{"compound": "MgNiGaO4", "space_group": "Imma", "method": "r2SCAN+rVV10", "near-Fermi-level density of states (DOS, window half-width ≈ 0.4 eV) [states/eV per atom]": 0.135, "spin polarization around the Fermi energy [%]": 99.45, "maximum atom-resolved spin moment [Bohr magnetons]": 0.907}
{"compound": "PbSi6C3Ge4", "space_group": "R3m", "method": "SOGGA", "near-Fermi-level density of states (DOS, window half-width ≈ 0.4 eV) [states/eV per atom]": 0.118}
{"compound": "Fe6C3N2", "space_group": "R-3m", "system": "at 6 GPa", "method": "r²SCAN", "near-Fermi-level density of states (DOS, window half-width ≈ 0.4 eV) [states/eV per atom]": 0.751}
{"compound": "Nb12MoW3", "space_group": "I4/mmm", "system": "+0.5% biaxial strain in the (001) plane", "method": "PBEsol", "near-Fermi-level density of states (DOS, window half-width ≈ 0.4 eV) [states/eV per atom]": 1.090, "strain energy [meV per atom]": 0.597, "average in-plane stress (tensile positive) [GPa]": 1.449}